[CCSD(T)//ωB97X-D3(BJ)] gas-phase dissociative ionization e⁻ + ZnCl(NMe2) → Zn(NMe2)⁺ + Cl + 2 e⁻ (remark: not checked against measurements): thermochemical threshold energy at 0 K = 12.04 eV
[r²SCAN-D4//ωB97X-D3(BJ)] the gas-phase dissociative electron attachment e⁻ + WCl5(SMe2) → WCl5⁻ + Me2S (remark: not checked against measurements): thermochemical threshold energy at 0 K = -2.16 eV
[PBE0-D3(BJ)//ωB97X-D3(BJ)] reaction GaHI₂(g) + e⁻ → GaHI⁺(g) + I⁻(g) + e⁻ (remark: not checked against measurements): thermochemical threshold energy at 0 K = 7.28 eV
[r²SCAN-D4//ωB97X-D3(BJ)] the gas-phase ion-pair formation e⁻ + SnCl(OH)3 → SnCl(OH)2⁺ + OH⁻ + e⁻ (remark: not checked against measurements): thermochemical threshold energy at 0 K = 10.27 eV
[r²SCAN-D4//ωB97X-D3(BJ)] gas-phase EI fragmentation pathway Ru(C₄H₆)(CO)₂ + e⁻ → [Ru(C₄H₆)(CO)]⁺ + CO + 2e⁻, ligand: butadiene (remark: not checked against measurements): thermochemical threshold energy at 0 K = 9.28 eV
[r²SCAN-D4//ωB97X-D3(BJ)] the gas-phase dissociative electron attachment e⁻ + GaCl2(OH2) → GaCl(OH2)⁻ (as loosely held pieces) + Cl (remark: not checked against measurements): thermochemical threshold energy at 0 K = 2.11 eV
[B2GP-PLYP-D3(BJ)//ωB97X-D3(BJ)] gas-phase dissociative ionization e⁻ + GaH2(OiPr) → GaH(OiPr)⁺ + H + 2 e⁻ (remark: not checked against measurements): thermochemical threshold energy at 0 K = 10.06 eV
[PBE0-D3(BJ)//ωB97X-D3(BJ)] CrS⁻ formation by electron attachment to gas-phase CrS₂ with loss of a neutral sulfur atom (remark: not checked against measurements): thermochemical threshold energy at 0 K = 1.55 eV
[r²SCAN-D4//ωB97X-D3(BJ)] the gas-phase dissociative electron attachment e⁻ + YO → Y + O⁻ (remark: not checked against measurements; an atom's spin-orbit lowering may be too small): thermochemical threshold energy at 0 K = 5.88 eV
[B2GP-PLYP-D3(BJ)//ωB97X-D3(BJ)] electron-attachment-induced cleavage of vapor-phase TaH₂F₃ into neutral TaH₂F₂ and the atomic fluorine anion (remark: not checked against measurements): thermochemical threshold energy at 0 K = 2.45 eV
[CCSD(T)//ωB97X-D3(BJ)] the gas-phase dissociative ionization e⁻ + MoH2F2 → MoHF2 + H⁺ + 2 e⁻ (remark: not checked against measurements; a ground state's spin is unsure): thermochemical threshold energy at 0 K = 16.16 eV
[B2GP-PLYP-D3(BJ)//ωB97X-D3(BJ)] gas-phase electron-impact dissociative ionization CoCl(CO)₂ + e⁻ → CO⁺ + CoCl(CO) + 2e⁻ (remark: not checked against measurements): thermochemical threshold energy at 0 K = 14.92 eV
[ωB97M-V//ωB97X-D3(BJ)] gas-phase dissociative electron attachment e⁻ + Pt(acac) → Pt + acac⁻, acac: acetylacetonato (remark: not checked against measurements; a ground state's spin is unsure): thermochemical threshold energy at 0 K = 0.09 eV
[B2GP-PLYP-D3(BJ)//ωB97X-D3(BJ)] NH⁻ formation through loss of neutral CH in DEA to gaseous HCNH, parent molecule: iminomethyl radical (remark: not checked against measurements): thermochemical threshold energy at 0 K = 6.72 eV
[PBE0-D3(BJ)//ωB97X-D3(BJ)] gas-phase ion-pair formation e⁻ + InH(NEt2) → In(NEt2)⁺ + H⁻ + e⁻ (remark: not checked against measurements): thermochemical threshold energy at 0 K = 7.05 eV
[r²SCAN-D4//ωB97X-D3(BJ)] gas-phase ion-pair formation e⁻ + Ni(acac) → Ni⁺ + acac⁻ + e⁻, acac: acetylacetonato (remark: not checked against measurements): thermochemical threshold energy at 0 K = 9.70 eV